Calculated properties

Bi2Sb2Se3Te3, neutral Se vacancy (next to 3 Bi and 3 Sb) in a sheet, 20-atom cell
functional: DFT (PBE)
IP: 5.13 eV

rhombohedral GeTe, (11-20) surface, d_slab = 8.3 Å
functional: PET-MAD-S 1.6 (machine-learned potential)
surface energy γ: 0.27 J/m²

Ta3B2Si (space group C2/m)
functional: DFT-LDA
unit-cell parameter a: 5.624 Å
cell parameter along the b axis: 3.240 Å
c: 8.716 Å
volumetric mass density: 12.39 g/cm³
mean nearest-neighbour (NN) spacing: 2.301 Å
average distance d_avg from Si to the 6 nearest atoms: 2.628 Å

trigonal Zr₆CN₅ (space group P-3m1), neutral V_Zr center (site 2 of 3), 36-atom supercell
functional: DFT (PBEsol)
N(E) within ~0.4 eV of EF: 0.258 states/eV per atom